First-principles data

atomic F adsorbed on dried amorphous SiO2, with strained, exposed Si and 1.4 free OH per nm², surface concentration 0.69E14 cm-2 | HSE06-D3//r²SCAN+rVV10 (remark: the same calculation in r2SCAN+rVV10 missed its lab check; one small patch, and a learned potential made the glass; the surface is metastable, as it has a lower form) | adsorbate binding energy Eb (more negative = stronger binding) -2.72 eV | adsorption energy relative to ½ F2 -1.95 eV
nitrided SiO2 on the polar faces of 4H-SiC, Si atom (bonded to 5 O at 1.65 to 1.74 Å; bonded to the added O; 1.9 Å into the amorphous SiO2 from the interface at the C face (000-1) of 4H-SiC) at interstitial O (charge -2; 0.6 Å into the amorphous SiO2 from the interface at the C face (000-1) of 4H-SiC) in a stack | HSE06 ΔSCF (remark: atoms' shifts narrowly missed their lab check; one small model of the interface; a lower structure may be missing; the frozen core made Si's shifts 12% too large in test molecules) | Si 2p core-level shift relative to the same atom in the defect-free structure -1.85 eV
polar orthorhombic (Pca21) ZrO2 with Gd on 6.25% of the cation sites and Ta on 6.25% of the cation sites, stress-free, one quasi-random Zr28Gd2Ta2O64 cell, uniform polarization reversal through the tetragonal structure | HSE06 on r²SCAN+rVV10 geometries (remark: not checked against measurements; probably an upper bound) | transition-state energy for polarization switching, relative to the initial polar state 34.0 meV per formula unit
YF3(010), reaction YH2* + F* + H2(g) → YH3* + HF(g) at a top Y atom (originally bonded to 8 F), 1.66 nm² cell | rev-vdW-DF2//r²SCAN+rVV10 (remark: not checked against measurements) | reaction energy of the ligand's uptake 2.36 eV
free film of polar orthorhombic (Pmn21) HfO2, bare, from bulk and surface energies alone | r²SCAN on r²SCAN+rVV10 geometries (remark: the same calculation in r2SCAN+rVV10 missed its lab check; rough under about 2 nm) | thickness below which it is more stable than the monoclinic (P21/c) phase (at that phase's density) 0.92 nm
regular Si–Si pair bond in the near-interface region of Si4O5N2 on Si(001), 0.1 Å into the amorphous Si4O5N2 from interface 2, total charge 0, reaction: among the atoms of Si-Si + H2O, a step that breaks Si-Si and O-H and forms Si-H, Si-O and Si-H | DFT-r2SCAN (remark: one path at one site in one model; a more direct path may be much lower; only H's modes are counted; not checked against measurements) | ZPE correction to the forward barrier (H) -0.191 eV | change in forward barrier height due to zero-point energy, deuterated -0.135 eV | change in reverse barrier height due to zero-point energy, H case -0.116 eV | ZPE(transition state) − ZPE(final state) for deuterium -0.082 eV | zero-point vibrational energy (ZPVE) correction to the energy of reaction, with H -0.074 eV | ZPE correction to the reaction energy (D) -0.053 eV
SiC (space group F-43m), interstitial He at the coherent twin boundary on (111), a rotation twin, charge 0 | HSE06 on r²SCAN geometries (remark: not checked against measurements) | ΔE_seg, most favourable site in the fault, negative values favouring segregation -0.557 eV
InGaZnO4 (amorphous, low density, 5.53 g/cm³), O atom (bonded to 2 Ga and 2 Zn at 1.87 to 2.20 Å), melt-quench model no. 2, without defects | r²SCAN with semicore states (remark: such values missed their lab check; a learned potential made the glass; the sign means little, as η is near 1) | electric quadrupole coupling constant C_Q of the O-17 nucleus 2.85 MHz
otherwise clean Si(001)-(2×1) with one subsurface P atom directly below the reaction site, reaction SiH2* → SiH* + H* (decomposition of an adsorbed fragment; the group's H moves to a surface Si atom that is bonded to its site) bridging neighbouring atoms of two dimers in one row (Si and Si), A = 2.36 nm² per surface cell | rev-vdW-DF2//r²SCAN+rVV10 (remark: not checked against measurements) | energy of the products relative to the reactants 0.10 eV | ΔEr (product at best site found) -0.30 eV
a-InGaZnO (In:Ga:Zn = 2:1:1), O atom (bonded to 2 In and 1 Ga; 2.79 Å from the defect) at interstitial H (charge -1; as H on metal; nearest metals Ga at 1.8 Å, In at 2.0 Å, Zn at 2.5 Å, In at 3.1 Å and Ga at 3.2 Å) | DFT-r2SCAN (remark: not checked against measurements; a learned potential made the glass; usually not the lowest form at this charge; without the cell's charged background, about 0.2 eV higher per unit of positive charge; with the core hole its sign may differ) | initial-state chemical shift of the O 1s binding energy from its mean in the defect-free film 0.02 eV | change in the atom's initial-state O 1s binding energy on introducing the defect -0.08 eV
Si(100)-(2×1), with one OH and one H on each dimer, and every OH on the same side of the row, Cl atom (bonded to Mo; one of 2 alike) of intact adsorbed MoO2Cl2, coverage 0.85 per nm² | PBEsol ΔSCF on r²SCAN+rVV10 geometries (remark: its lab check passed, but had no case like this; at best metastable, as a reacted form is lower; less sure, as electrons probably drifted into a level that the hole pulls down) | Cl 2p3/2 binding energy (referenced to the vacuum level of the adsorbate-free surface, calibrated to one measured line) 203.67 eV
a-Ta2O5 (4.7 OH/nm²), reaction O-H* + MoO2Cl2 → O-MoOCl2(OH)*, A = 1.27 nm² per cell | r²SCAN+rVV10 (remark: this method missed its lab check on barriers; a lower path may exist; a proton moves first, over the path's highest saddle; one patch of a glass that a learned potential made; other bonds change too; the slab has a lower form) | transition-state energy (relative to the separated reactants, after a proton's move) -1.65 eV
amorphous GaZnO_x (Ga/Zn = 1/2), O atom (of a hydroxyl; neighbours Zn at 1.93 Å (which has 4 O), Zn at 2.01 Å (4 O); H at 0.970 Å; 0.97 Å from the defect) at interstitial H (charge +1; as a hydroxyl; nearest metals Zn at 2.5 Å, Zn at 2.7 Å, Zn at 2.8 Å, Ga at 2.8 Å and Ga at 3.1 Å) | DFT-r2SCAN (remark: such values missed their lab check; a learned potential made the glass; includes a lasting rearrangement of the glass; the sign means little, as η is near 1) | electric quadrupole coupling constant C_Q of the O-17 nucleus -6.62 MHz | quadrupolar asymmetry parameter ηQ 1
OSG (SiCOH) with two methyl groups per three Si atoms (modeled as Si27C18O45H54), reaction Si-O + HF → Si-F + H-O of one molecule with one Si-O bond, at one 1.64 Å bond picked for a low transition state, with the attacked Si bonded to 3 O and 1 C, and the leaving O to 2 Si at an angle of 127° to the bond, before the molecule comes | r²SCAN+rVV10 (remark: the glass is a bond-switching model) | Bader charge on the attacked Si atom 3.14 e | Bader effective charge of the departing O atom -1.64 e
Na atom dissolved interstitially in amorphous Ta2N, largest interstitial voids as initial sites, relaxed, arithmetic mean over sites | DFT-r2SCAN (remark: a learned potential made the glass) | Bader charge of Na at the saddle point of the lowest-barrier hop 0.76 e | VB(Na) at the TS of the lowest-Ea hop 6.9 Å3 | magnetic moment of Na at the saddle point of the lowest-barrier hop 0.0 μ_B | closest-atom distance from Na at the transition state of the lowest-barrier diffusion hop 2.14 Å
SiBr + I⁺ + 2e⁻ channel in the electron ionization of gas-phase SiBrI | PBE0-D3(BJ)//ωB97X-D3(BJ) (remark: not checked against measurements) | reaction threshold energy from thermochemistry at 0 K 13.30 eV
Al, Zn-vacancy pair (ZnAl–VAl), at the lowest point of the migration energy curve | DFT-PBEsol (remark: a rival form or path lies close; this method missed its lab check) | lowest principal elastic dipole moment (positive sign: defect expands the lattice) -3.9 eV | P2, elastic dipole tensor eigenvalue with P1 ≤ P2 ≤ P3 (positive for expansion) -3.3 eV | highest principal component of the elastic dipole tensor, P_max (positive for expansion of the host) -3.3 eV
gas-phase reaction SiH2Br2 + HF → SiH2FBr + HBr | ωB97M-V//PBE0-D3(BJ) | reaction enthalpy change, ΔH_rxn (298 K) -47.2 kJ/mol | reaction Gibbs free energy at 298 K and 1 bar -49 kJ/mol | reaction Gibbs free energy at 500 K and 1 bar -51 kJ/mol | reaction Gibbs free energy at 700 K and 1 bar -52 kJ/mol
adsorbate-free W (110) facet, C atom (in C2H6N; bonded to 3 H and N; one of 2 alike) of the adsorbed product of the step SiMe3* → SiMe2* + Me* (earlier: SiMe3(NMe2) dissociates at its bond to NMe2), areal coverage of 0.88 per square nanometer | r²SCAN on r²SCAN+rVV10 geometries (remark: the product may have lower forms) | net Bader charge of the carbon atom in the ground state 0.32 e | final-state partial charge on C from Bader analysis, including the charge of the core hole -0.77 e | number of electrons gained by the adsorbate on core-hole formation from Bader analysis, which overestimates the charge transfer 0.55
beta-Ga2O3 (space group C2/m, monoclinic), As at the O position (AsO), charge 0, spin 1/2, on the O site with 3 Ga at a mean 1.91 Å, about Cs symmetry, nucleus: Ga with 4 O at 1.84 to 1.87 Å, 3.02 Å from the atom with the most spin, mean of 2 alike | PBEsol on HSE06 geometries (remark: this charge is never the stable one) | CQ(⁶⁹Ga) 18.5 MHz | net unpaired spin inside the atomic Voronoi polyhedron 0.015 electrons
vacancy-compensated Lu-doped ZrO2 (monoclinic, P21/c) with 6.25% Lu on cation sites and 1.56% vacancies on O sites, no applied stress, one SQS realization with cell contents Zr30Lu2O63 | DFT-HSE06 (remark: not checked against measurements) | short lattice constant of the pseudocubic cell 5.165 Å | pseudocubic lattice parameter bpc, with apc ≤ bpc ≤ cpc 5.208 Å | longest edge of the pseudocubic cell 5.331 Å
a-InGaZnO (In:Ga:Zn = 2:1:2), Zn atom (bonded to 4 O; 3.31 Å from the defect) at an O vacancy holding two H (charge 0; as two H on metals; the missing O was bonded to 3 In and 1 Ga; nearest metals Ga at 1.9 Å, In at 2.3 Å, In at 2.6 Å, In at 2.6 Å and Ga at 3.3 Å) | HSE06 on r²SCAN geometries (remark: such values missed their lab check; a learned potential made the glass; the sign means little, as η is near 1) | C_Q(⁶⁷Zn) -18.9 MHz
single Pt adatom on a free-standing pristine 1T-PtS2 monolayer | r²SCAN+rVV10 (remark: this method missed its lab check) | binding energy at the global-minimum site with respect to the free atom, positive if bound 3.53 eV | transition-state energy relative to the isolated atom, for passage through the sheet -0.39 eV | energy change on moving one Pt atom from the bulk to its most stable site 2.58 eV | energy at the through-sheet saddle point with respect to bulk platinum 5.72 eV
Cl-terminated Si0.5Ge0.5(100)-(2×1) (one Cl per dimer atom) after adsorption of 19.6 O atoms/nm², surface area of 1.23 nm² per cell | rev-vdW-DF2//r²SCAN+rVV10 (remark: a rebuilt layer, which a real surface needn't reach; one random arrangement of the alloy; r2SCAN+rVV10 missed its lab check on level shifts) | vacuum-level shift ΔE_vac from the unmodified surface, with the slab-interior potential as reference -0.46 eV